Computed values

| Compound | System | Functional | Remark | Result |
|---|---|---|---|---|
| bare InAs(110) | C atom (in C3H9Si; bonded to 3 H and Si; one of 3 alike) of the adsorbed product of the step SiMe3(NMe2) → SiMe3* + NMe2*, coverage 0.64 per nm² | HSE06 ΔSCF on r2SCAN+rVV10 geometries | not checked against measurements; the product may have lower forms | core-level C 1s binding-energy shift (relative to C bonded to 3 H and Si in gaseous SiMe3(NMe2)) -0.93 eV |
| a-In-Ga-O (cation ratio In:Ga = 2:1) | In atom (bonded to 5 O at 2.03 to 2.13 Å), pristine, quenched model 5 | DFT (r2SCAN) | such values missed their lab check, which had only other elements; a learned potential made the glass | quadrupole coupling C_Q of ¹¹⁵In 139 MHz; field-gradient asymmetry η 0.61 |